formula  space group  case  theory  remark  result
Ca4As2HBr  R-3m, No. 166  -  SCAN  -  average volume per atom 25.4 Å^3/atom
Sr4AuZn3  Pmm2, No. 25  -1% (001) biaxial strain  r2SCAN  -  near-Fermi-level density of states (DOS, window half-width ≈ 0.2 eV) 0.732 states/eV per atom; strain energy E_s 0.721 meV atom⁻¹; mean in-plane stress (negative in compression) -0.421 GPa
LaFBr2  R3m, No. 160  fixed LaFI2 cell  rev-vdW-DF2  doubtful  average electron effective mass 2.92 m_e
Cr4Al11  P-1, No. 2  P = 4 GPa  SOGGA  doubtful: the cells may differ in a second way, such as a distortion that only some of them made, so their differences needn't come from the stated change  near-Fermi-level density of states (DOS, window half-width ≈ 0.4 eV) 0.532 states/eV per atom; largest atomic spin magnetic moment 0.001 Bohr magnetons
Dy2Pt5Si2  P4/mmm  -  PET-OMat-S (machine-learned potential)  -  ΔH_f -1.11 eV atom⁻¹
C10H6N2O4  P-1, No. 2  P = 1.5 GPa  rVV10  -  theoretical lowest direct band-gap energy E_dir 1.847 eV
Rh3Tl4  R-3m, No. 166  -  LDA  -  ΔH_f 0.04 eV atom⁻¹
C28H30O2S2  P-1  at 4 GPa  rVV10  doubtful: the cell isn't fully relaxed  theoretical lowest direct band-gap energy E_dir 0.522 eV